Task: estimate the HSE06+D3 result for a sheet of Ca2Cl2S [R-3m, no. 166] (3 layers).
Answer: cleavage energy 0.2 J/m²